First-principles data

* Zr(NH3)F4 (P-1): r²SCAN+rVV10 elastic constant (C11) 68.5 GPa, elastic constant (C12) 27.9 GPa, elastic constant (C13) 23.9 GPa, elastic constant (C22) 97.4 GPa, elastic constant (C23) 22.6 GPa, elastic constant (C33) 65.8 GPa
* LiMnPaO5 (C2/c): r²SCAN+U shifted to the HSE06 gap onset of direct absorption at 1 per μm 3.64 eV, calculated onset above band gap 0.36 eV, onset of direct absorption at 10 per μm 4.01 eV, direct absorption at 589 nm 0.00 per μm, efficiency of an ideal solar cell 0.5 μm thick by direct absorption 0.8 %
* C₈H₇F₃O₆PbS (P1̄): r²SCAN+rVV10 electrons per atom (filled shells, F 2p) 5.1, band centre from the valence band top (filled shells, F 2p) -6.70 eV
* Fe₃Li₄O₁₆P₄Sb (P1): r²SCAN+U other spins edge below the valence band top 0.20 eV, other spins edge above the conduction band bottom 1.15 eV
* PtCu2Au (Cmmm): r²SCAN reflectance (450 nm) 57 %, reflectance (550 nm) 64 %, reflectance (633 nm) 67 %, reflectance (650 nm) 67 %
* Li4IrTcO6 (C2): r²SCAN mean Bader basin volume (Li) 2.8 Å³, mean Bader basin volume (Ir) 12.2 Å³, mean Bader basin volume (Tc) 9.9 Å³, mean Bader basin volume (O) 12.2 Å³
* Cr₂Ge₅Zr₄ (Ibam): r²SCAN volume 17.7 Å³/atom
* copper divanadate (C2/m): r²SCAN+U quadrupole coupling size (V) 6.27 MHz, highest NQR line (V) 1.34 MHz
* Po₅Tl₂ (C2/m): r²SCAN+rVV10 permittivity at 633 nm (ε1) -0.59, permittivity at 633 nm (ε2) 23
* 10H-zinc(II) sulfide: GW (G₀W₀@r²SCAN) calculated least direct gap 3.68 eV, quasiparticle weight at valence top 0.78, quasiparticle weight at conduction bottom 0.82, calculated band gap with spin-orbit coupling 3.66 eV, calculated least direct gap with spin-orbit coupling 3.66 eV; vs lab value: ZnS (sphalerite, F-43m): band gap = 3.6 eV, band gap = 3.8 eV (p-type)
* Co₂TaZn (Fm3̄m): r²SCAN log moment slope with log volume 1.84, hydrostatic bulk modulus 193 GPa
* CoLa₂O₆Zn (R3̄): r²SCAN+U largest spin moment within a sphere 1.07 μB
* AlI₄In (P2₁/m): r²SCAN+rVV10 energy of formation -0.70 eV/atom
* Sc2I2Br (C2/m): r²SCAN+rVV10 shifted to the HSE06 gap refractive index at 589 nm (at 34° from a) 1.79, refractive index at 589 nm (at 53° from c) 2.00, refractive index at 589 nm (along b) 2.33
* Mg8Mn (I4/mmm): r²SCAN volume 21.6 Å³/atom
* Ga₃NiTa₂ (P6₃/mmc): r²SCAN colour CIELAB (L*) 76, colour CIELAB (a*) -3, colour CIELAB (b*) 1, colour CIELAB (C*) 3